DFT results

formula  symmetry  case  theory  calculated energy band gap [eV]
AsBeIn  No. 194  -  DFT-PBE  0.0
vacancy-ordered double perovskite Rb2PtCl6  Fm-3m  on the lattice of Cs2PtCl6  DFT (LDA)  1.7
HfSSe  P2/m  +1.5% biaxial strain in the (100) plane  hybrid DFT (HSE06)  1.2
Na₂O₄Se  No. 70  in the unit cell of Na₂SO₄  PBE0@PBE  6.3